HSE06 predicts that ordered CdHf0.5Zr0.5O3 (space group R3) (remark: doubtful: it includes the strain energy of another functional's geometry) has an enthalpy of mixing ΔH_mix from the R32 end members CdZrO3 and CdHfO3 of -0.115 meV/atom.